DFT results

Formula; Symmetry; Case; Functional; H-N bond distance at the defect in the 96-site cell with one k-point [angstrom]; H···N separation between the defect's hydrogen atom and the nearest acceptor it points towards in the 96-site cell with a single k-point [angstrom]
BN; F-43m; interstitial H, charge 0, C3v symmetry; HSE06 at r2SCAN's lattice; 1.051; 2.066